Computed values

* ZrSi2O6 [C2/m]: DFT (PBEsol) (remark: without LO-TO splitting) maximum zone-center phonon frequency (no LO-TO splitting) 917 cm-1
* K2PoI6 [I4/m]: r2SCAN meta-GGA calculated electronic band gap 2.16 eV
* Cr3Ge [Pm-3n], (001) biaxial strain, ε = -2%: DFT (PBEsol) V/N 11.3 Å3/atom
* RaTe3 [P-421m]: PET-MAD-S 1.6 (machine-learned potential) (remark: doubtful: it relaxed to a cell whose proportions differ from the given one's by over 8%) ΔEf -1.02 eV/atom
* NiCuSn4 [P4/mmm], +2.4% shear strain between [110] and [001]: AM05 density of states N(E) averaged over approximately EF ± 0.2 eV 0.365 states/eV per atom, strain energy Es 1.029 meV per atom, shear stress 0.631 GPa
* RuPb4P4 [P1]: r2SCAN meta-GGA V/N 24.5 Å3/atom
* Si5Sn [P3m1]: DFT (PBEsol) V/N 22.2 Å3/atom
* Pt3Au2Cu [P-3m1]: HSEsol (remark: without LO-TO splitting) maximum zone-center phonon frequency (no LO-TO splitting) 243 cm-1
* Hf4AsN2S [P-6m2], at the lattice parameters of Hf4AuN2S: r2SCAN meta-GGA electron-phonon resistivity at 300 K 44.9 μΩ·cm
* MgZrPd2 [P4/mmm]: SevenNet-l3i5 (machine-learned potential) V/N 17.8 Å3/atom
* K3TaO8 [I-42m]: DFT (PBEsol) bulk modulus 35 GPa
* CrS [P63/mmc]: r2SCAN meta-GGA (remark: not the ground state) net magnetization 1.99 μ_B/atom
* CaGaH5 [F-43m]: DFT (PBEsol) hole effective mass (harmonic mean over directions) 0.603 m₀
* Lu2TeSeH2 [P-6m2], superlattice with 1/1 periodicity: r2SCAN meta-GGA ΔEf -1.37 eV/atom
* V4ZnGeC2 [P-6m2]: DFT (PBEsol) density of states N(E) averaged over approximately EF ± 0.2 eV 0.570 states/eV per atom, Voigt–Reuss–Hill shear modulus 116.9 GPa, Young's modulus E in the Hill approximation 289.8 GPa, second-order elastic constant C11 340.7 GPa, second-order elastic constant C12 99.87 GPa, second-order elastic constant C13 122.5 GPa
* La2ZrScGe2 [Immm], P = 2 GPa: r2SCAN meta-GGA calculated electronic band gap 0.00 eV